formula & case & theory & Rh–Cl separation for the bond that undergoes scission in the reaction [Å] & Mayer bond order of the Rh–Cl bond broken in the reaction & In–C separation for the bond that undergoes scission in the reaction [Å] & Mayer bond order of the In–C bond broken in the reaction & Rh-C bond distance (bond that forms during the reaction) [Å] & Mayer bond order for the rhodium–carbon bond established in the course of the reaction \\
\hline
product complex (PC) for the ligand exchange RhCl(CO)$_{2}$(g) + In(CH$_{3}$)$_{3}$(g) → Rh(CH$_{3}$)(CO)$_{2}$(g) + In(CH$_{3}$)$_{2}$Cl(g) & multiplicity: singlet & ωB97X-D3(BJ) & 2.42 & 0.66 & 3.18 & 0.04 & 2.07 & 0.91 \\